Within DFT-r2SCAN, the (101) facet of ordered Cu2MgGeTe3.75S0.25 (space group Cm, No. 8) (remark: may be polar) is found to have a specific surface energy of 0.41 J/m^2.